First-principles data

Task: estimate the optB88-vdW//rev-vdW-DF2 result for CH3 overlayer on tetragonal WSi2(112) with Si termination (slab area 1.24 × 10⁻¹⁴ cm² per cell) (remark: not checked against measurements; the surface itself rearranges; at best metastable in rev-vdW-DF2; a forced packing, past saturation).
Answer: E_ads per adsorbate at 12.9 nm⁻² (average, negative = bound) -1.42 eV and E_ads per adsorbate at 13.7 nm⁻² (average, negative = bound) -1.21 eV

Task: estimate the DFT-PBEsol result for N atom adsorption on the (111) surface of copper [Fm-3m] (N adsorbed in the fcc site at the terrace center, coordinated to 3 terrace Cu atoms, on unreconstructed stepped (557) with 12.4 Å terraces and close-packed, square-microfacet A steps, one N every 7.6 Å along the step direction).
Answer: perpendicular distance d⊥ above the bulk-terminated terrace 1.04 Å and nearest N–Cu separation 1.82 Å

Q: What does rev-vdW-DF2//r2SCAN+rVV10 give for the reaction RuCp2 → C10H9Ru* + H* (by C-H scission, with the H going to the surface's N; RuCp2 = bis(cyclopentadienyl)ruthenium) at a full inhibitor layer of butanethiol (bound by BuSH → C4H9S* + ½ H2; 5.6 per nm²) on bare TiN(100) (1.78 nm² cell) (remark: not checked against measurements; from a constrained structure, not a true saddle; the inhibitors move aside, over an unknown barrier; the reference layer relaxed to a lower form)?
A: The transition-state energy referenced to the reactants at infinite separation is 6.41 eV, the ETS − EIS, with the adsorbed state as initial state (IS) is 6.80 eV and the change in transition-state energy on inhibition, inhibited minus uninhibited, most favourable site on each surface is 5.99 eV.

Q: What does LC-ωPBE-D3(BJ)/SMD//B3LYP-D4 with no outer waters and a literature proton hydration energy give for the aqueous [Pt(OH)3(H2O)3]⁺/[Pt(OH)3(H2O)]⁻ redox couple (2 e⁻, 2 H2O released on reduction) (remark: the same calculation in ωB97M-V/SMD missed its lab check; the method's mean absolute error on like measurements is 0.44 V)?
A: The standard potential E° vs. SHE is 0.64 V.

Q: What does RPBE give for the Ti adatom on Al-terminated D022 Al3Ti(110) (ideal cut, lowest-energy termination) (remark: the same calculation in r2SCAN missed its lab check on pure metals' adatoms; its lowest form is Ti on Al's site plus Al adatom; uses lower magnetic states in which it wasn't relaxed)?
A: The migration energy along [-110] is 0.77 eV, the sum of formation and migration energies for diffusion along [-110], stoichiometric composition at 300 °C is 2.14 eV and the migration energy barrier Em along [-110] with respect to the path's lowest metastable configuration is 0.33 eV.

Q: What does r2SCAN-D4/SMD//B3LYP-D4 give for H3O⁺-promoted hydrolysis of the Si–Cl bond of SiCl3-Cl in aqueous acid (3 additional explicit water molecules, 1 M etchant, associative mechanism) (remark: this method missed its lab check; probably too high, as the hydronium must stay beside the bond)?
A: The effective activation Gibbs energy at 25 °C (maximum rise above the lowest preceding minimum, reactants included) is 80.3 kJ/mol and the log10 k (Eyring, per bond, k in s⁻¹, 25 °C, 1 M etchant) is -1.3.

Q: What does HSE06 on r2SCAN geometries give for an O atom (bonded to 2 Ga and 1 Zn at 1.81 to 1.96 Å) in amorphous InGaZnO4 of low density (5.24 g/cm³) (defect-free, quenched sample 6) (remark: such values missed their lab check; a learned potential made the glass)?
A: The ¹⁷O quadrupole coupling C_Q (eQV_zz/h) is 5.70 MHz.

Q: What does DFT (r2SCAN) give for an extra In atom in amorphous Ti37Al27C36 (relaxed from the largest voids, mean over sites) (remark: this method missed its lab check; a learned potential made the glass; other atoms move most in some hops; single hops understate the barrier to diffusion)?
A: The minimum migration energy for one hop is 1.27 eV and the saddle-point solution energy of the lowest-barrier hop vs. bulk In is 2.45 eV.

Task: estimate the PBE0-D3(BJ)//ωB97X-D3(BJ) result for the dissociative attachment process e + TiFCl3 → Cl⁻ + TiFCl2 in the gas phase (remark: not checked against measurements).
Answer: thermochemical reaction threshold ΔE(0 K) 0.31 eV

Task: estimate the HSE06//r2SCAN+rVV10 result for the reaction HF(g) → HF(surface, split or whole) on HF-covered MgO(100) (17.0 HF/nm², initially bare) (periodic surface cell, 1.41 nm² in area) (remark: not checked against measurements; a rebuilt layer, which a real surface needn't reach).
Answer: mean reaction energy between zero coverage and this coverage -1.46 eV and mean reaction energy between 11.4 nm⁻² and this coverage -1.24 eV

Task: estimate the r2SCAN ΔSCF on r2SCAN+rVV10 geometries result for a B atom (bonded to 4 H, and to Si of the surface) of intact adsorbed BH3 on silicon (100) surface in the 2×1 reconstruction with one hydrogen atom bonded to each dimer atom (adsorption density 0.85 nm⁻²) (remark: its lab check passed, but had no case like this).
Answer: B 1s XPS binding energy referred to the vacuum level of the surface before adsorption and calibrated to a single measured peak 192.99 eV

Q: What does transition-state theory on rev-vdW-DF2//r2SCAN+rVV10 give for the reaction Ru(C6H6)(chd) → Ru(C6H6)* + chd (with further changes of bonds; Ru(C6H6)(chd) = (benzene)(1,3-cyclohexadiene)ruthenium) on amorphous Al2O3 with 7.2 OH/nm² (1.11 nm² supercell, gas pressure 10 Pa) (remark: this method missed its lab check on sticking probabilities; a lower path may exist; crowded by its periodic images; includes a surface proton's move; one patch of a glass that a learned potential made; other bonds change too; the slab has a lower form; with estimated vibrations)?
A: The log10 of the rate constant from the adsorbed state in s⁻¹ at 250 °C is -8.1.

Q: What does transition-state theory on RPBE//r2SCAN+rVV10 give for the reaction Sc (adatom) + Ga (top layer) → Sc (top layer) + Ga (adatom) (an adatom's exchange into the top layer) on clean GaN(11-20) (1.14 nm² cell) (remark: not checked against measurements)?
A: The log₁₀ of the first-order rate constant for crossing the barrier from an intermediate, in s⁻¹, at 700 °C is 12.2, the log₁₀ of the first-order rate constant for crossing the barrier from an intermediate, in s⁻¹, at 900 °C is 12.3 and the log₁₀ of the first-order rate constant for crossing the barrier from an intermediate, in s⁻¹, at 1100 °C is 12.3.

Q: What does DFT-PBEsol give for the band of the in-plane vibration of H bonded to three Mo (mixed with the up-and-down vibration of H bonded to three Mo; 4 modes per cell) at the reacting site after the step H2 → H* + H* (H2 dissociates at a bond to H) on pristine Mo(110) slab (computational cell 1.1 nm² in area) (remark: such values missed their lab check in r2SCAN+rVV10; the product may have lower forms)?
A: The intensity-weighted average harmonic wavenumber is 811 1/cm.

Q: What does HSE06 on r2SCAN+rVV10 geometries give for wurtzite AlN co-doped with Be (4.17% of cation sites) and Hf (4.17% of cation sites) (zero stress, one Al44Be2Hf2N48 SQS supercell, best unconstrained minimum-energy path found for switching 48 f.u.)?
A: The calculated energy band gap (at the transition state) is 4.78 eV.

Task: estimate the r2SCAN-D4//ωB97X-D3(BJ) result for the gas-phase dissociative ionization e⁻ + Ti(NMe2)3 → Ti(NMe2)2 + NMe2⁺ + 2 e⁻ (remark: not checked against measurements; a ground state's spin is unsure; the ion is taken intact, though it has a lower isomer).
Answer: thermochemical reaction threshold ΔE(0 K) 12.02 eV

Task: estimate the rev-vdW-DF2 result for the band of the bend of OH bonded to two Hf (the 3rd highest in wavenumber of 5 such; one mode per cell) at the reacting site after the step O-H* + HfCl4 → O-HfCl3* + HCl on OH-covered monoclinic HfO2(-111) (2.3 terminal OH nm⁻², 2.3 bridging OH nm⁻²) (computational cell 1.3 nm² in area) (remark: such values missed their lab check in r2SCAN+rVV10; the product may have lower forms).
Answer: harmonic vibrational wavenumber ν̃ 763 1/cm

Task: estimate the scalar-relativistic MP2 result for an isolated neutral N–I atom pair (lowest electronic state found, classical scattering, repulsive part of the potential, vs. center-of-mass energy) (remark: not checked against measurements).
Answer: cross section for momentum transfer at an energy of 100 eV 3.15 Å², cross section for momentum transfer at an energy of 300 eV 1.82 Å² and cross section for momentum transfer at an energy of 1000 eV 0.868 Å²

Q: What does ωB97M-V//r2SCAN+rVV10 give for the etch step (*Si)SiF3 + HF(g) + H2O(g) → *SiH + H2O(g) + SiF4(g) (HF breaking the last Si-Si back bond, with H2O as the proton's relay; once the site has reacted with 2 HF) on H-terminated Si0.5Ge0.5(100)-(2×1) surface with one H per dimer atom (Si site with initial bonds d(Si–F) = 1.58, 1.59 and 1.59 Å, d(Si–Si) = 2.33 Å, A_cell = 1.22 nm²) (remark: not checked against measurements; one random arrangement of the alloy)?
A: The joint adsorption energy of both molecules prior to reaction, with negative values for bound states is -0.72 eV, the ΔE (separated reactants → separated products) is -1.50 eV, the reaction energy from the separated reactants to the adsorbed products, before desorption is -2.06 eV and the total desorption energy of both volatile products is 0.56 eV.

Task: estimate the transition-state theory on PBE0-D3(BJ) result for the gas-phase reaction TiCp2(NMe2)2 → TiCp2H(NMe2) + MeN=CH2 (remark: not checked against measurements).
Answer: log10(k∞/s⁻¹) at 200 °C -9.0, log10(k∞/s⁻¹) at 300 °C -5.2 and log10(k∞/s⁻¹) at 400 °C -2.5

Task: estimate the LAK on r2SCAN geometries result for an In atom (bonded to 6 O; 2.55 Å from the defect) at an O vacancy holding two H (charge +2; as one H on metal and a hydroxyl; the missing O was bonded to 3 In; nearest metals In at 1.8 Å, In at 2.5 Å, In at 2.7 Å, Zn at 3.3 Å and In at 3.5 Å) in amorphous 3:1:1 indium-gallium-zinc oxide (remark: such values missed their lab check, which had only other elements; a learned potential made the glass).
Answer: C_Q (e²qQ/h) of ¹¹⁵In 97 MHz

Task: estimate the DFT (r2SCAN) result for a Ga atom (bonded to 4 O; to 5 O without the defect; 2.25 Å from the defect) at an O vacancy (charge +2; the missing O was bonded to 3 Ga; nearest metals Ga at 2.2 Å, Ga at 2.4 Å, Ga at 2.7 Å, Ga at 3.4 Å and Ga at 3.5 Å) in amorphous Ga2O3 (remark: not checked against measurements; a learned potential made the glass; without the cell's charged background, about 0.2 eV higher per unit of positive charge; with the core hole its sign may differ).
Answer: Ga 1s binding energy shift in the initial-state approximation, relative to the Ga mean in the pristine film 0.10 eV and initial-state ΔBE(Ga 1s) vs. the same atom without the defect 0.21 eV

Q: What does ωB97M-V//ωB97X-D3(BJ) give for the gas-phase dissociation ZnCpEt⁺ (rearranged) → ZnEt + Cp⁺ (remark: not checked against measurements)?
A: The ΔE of dissociation at 0 K is 3.24 eV.

Q: What does rev-vdW-DF2 give for the reaction cyclo[CCCH2CHCHCHCH2CH]* → cyclo[CCCH2CHCHCCH2CH]* + H* on Rh(111) (remark: this method missed its lab check)?
A: The energy barrier for the surface reaction from the adsorbed initial state is 0.58 eV.

Task: estimate the PBE0-D3(BJ) result for the gas-phase reaction GaMe2(NH2) → GaMe(NH2) + Me (remark: not checked against measurements).
Answer: bond-breaking enthalpy at 298 K 312.4 kJ/mol and entropy change of the reaction at 298 K and 1 bar 159 J/(mol K)

Task: estimate the r2SCAN + spin-orbit coupling + Boltzmann transport with a constant relaxation time result for SnCaLi [P-6m2] (at the r2SCAN equilibrium geometry) (remark: the same calculation in r2SCAN missed its lab check on Hall coefficients for a constant mean free path).
Answer: ordinary low-field Hall coefficient RH for B ∥ a at 295 K (negative for electrons) 16.1 ×10⁻¹⁰ m³/C, 295 K low-field ordinary Hall coefficient (B along c, electrons negative, holes positive) 15.6 ×10⁻¹⁰ m³/C and orientation-averaged normal Hall coefficient at 295 K (low field, negative for n-type conduction) 15.9 ×10⁻¹⁰ m³/C

Task: estimate the ωB97M-V//PBE0-D3(BJ) result for the gas-phase reaction GaMe2(StBu) → GaMe2(SH) + Me2C=CH2 (remark: not checked against measurements).
Answer: ΔH^‡(298 K), single step 246.0 kJ/mol, ΔG^‡ for one step at 298 K, 1 bar 236 kJ/mol, ΔG^‡ for one step at 500 K, 1 bar 231 kJ/mol and ΔG^‡ for one step at 700 K, 1 bar 227 kJ/mol

Task: estimate the a collision-limit estimate on ωB97M-V//PBE0-D3(BJ) result for the gas-phase reaction GeH3(NiPr2) → GeH3 + NiPr2 (remark: not checked against measurements).
Answer: log10 of the upper-bound first-order rate constant (s⁻¹) in the high-pressure limit at 200 °C -12.4, log10 of the upper-bound first-order rate constant (s⁻¹) in the high-pressure limit at 300 °C -7.0 and log10 of the upper-bound first-order rate constant (s⁻¹) in the high-pressure limit at 400 °C -3.2

Task: estimate the RPBE result for MnP-type nickel monosilicide [Pnma] (remark: not checked against measurements).
Answer: specific Sharvin conductance, (111) plane 0.613 ×10¹⁵ S/m² and ballistic conductance per area, mean over all planes 0.597 ×10¹⁵ S/m²

Q: What does r2SCAN+rVV10 give for the etch step HF(g) → F (on 1 In) + H (on 1 O) (HF splitting its H-F bond, starting over In and O) on hydroxylated bixbyite In2O3(111), with 3.4 bridging OH per nm² (simulation box with 1.78 nm² in-plane area) (remark: charges from the smooth valence density)?
A: The total Bader charge of the gas-derived atoms in the adsorbed product state is -0.12 e.

Q: What does transition-state theory on CCSD(T)//PBE0-D3(BJ) give for the gas-phase reaction TiCp(NMe2)3 + HF → TiCpF(NMe2)2 + HNMe2 (remark: not checked against measurements; the reactants first form a complex; the barrier from the reactants' complex may be much higher)?
A: The decadic logarithm of the rate per molecule (s⁻¹) at T = 200 °C with 100 Pa of the co-reactant is 4.3, the decadic logarithm of the rate per molecule (s⁻¹) at T = 300 °C with 100 Pa of the co-reactant is 3.8 and the decadic logarithm of the rate per molecule (s⁻¹) at T = 400 °C with 100 Pa of the co-reactant is 3.5.

Q: What does PBE0-D3(BJ)/SMD//B3LYP-D4 with 12 explicit outer waters give for the reaction [Au(H2O)2]⁺ + C3H3N2⁻ ⇌ [Au(C3H4N2)(OH)] + H2O in water (ligand, in any protonation state: pyrazole) (remark: the same calculation in ωB97M-V/SMD missed its lab check; the method's mean absolute error on like measurements is 2.2 log units)?
A: The log K for binding at 25 °C is 17.2.